DFT results

Crystal; Space group; Case; Method; Remark; Result
NbCo; P63/mmc, no. 194; neutral V_Nb defect (6-fold site), 36-atom cell; DFT-PBEsol; -; electronic DOS in a window of about ±0.4 eV centered on the Fermi energy 1.200 states/eV per atom
tetragonal SrTiO3; -; Ru_Ti defect, 1 in 8; optB88-vdW; doubtful: it includes the strain energy of another functional's geometry; energy of substitution 6.91 eV
(001) YNiAl3 surface; Pnma, no. 62; 15.8 Å film; HSEsol; -; electronic DOS in a window of about ±0.2 eV centered on the Fermi energy 0.329 states/eV per atom
rock salt CrN; Fm-3m, no. 225; -; r2SCAN+rVV10; not the ground state; calculated band gap 0.00 eV
ordered Ga0.8Al0.2As0.4Sb0.6; Cm, no. 8; neutral V_Ga defect (next to 1 As and 3 Sb), 30-atom cell; DFT-r2SCAN; -; "mean outward displacement of first-shell atoms from the defect site -0.282 Å; maximum change in position of a host atom 0.329 Å"
ZnIn3AsSe4; P1, no. 1; neutral V_Se defect (site 4 of 4), 36-atom cell; DFT-r2SCAN; -; "calculated maximum bandgap in the neighbourhood of the Fermi energy 1.532 eV; calculated ε(lowest unoccupied) − ε(highest occupied) 1.532 eV"
(001) CaBi2O4 surface; C2/m, no. 12; 18.3 Å film; HSE03; -; calculated band gap 2.91 eV
La3Ni8Sn; Cm; neutral Ni vacancy (site 1 of 4), 36-atom cell, from the pure elements; DFT (LDA); doubtful: it includes the strain energy of another functional's geometry; formation energy E_f -0.49 eV